Calculated properties

Formula, Symmetry, Case, Theory, Remark, Energy ΔE above the bulk crystalline phase (T = 0 K) [eV per atom], Effective surface energy γ_eff at 0 K (excess energy per nominal area) [J/m²]
hexagonal Re, P6_3/mmc, "freestanding 0.48-nm-diameter nanowire oriented along the [10-10] direction, periodic cell containing 6 atoms", PBEsol on rescaled r2SCAN geometries, not checked against measurements, 2.819, 3.75